Compound, System, Method, Ir 5d character of the excess-electron orbital in the relaxed anion [%], C 2p character of the excess-electron orbital in the relaxed anion [%], N 2p character of the excess-electron orbital in the relaxed anion [%], RMS radius of the excess-electron orbital in the relaxed anion [Å]
gaseous IrCp(NCMe), name: (acetonitrile)(cyclopentadienyl)iridium, ωB97M-V//ωB97X-D3(BJ), 56, 30, 11, 1.9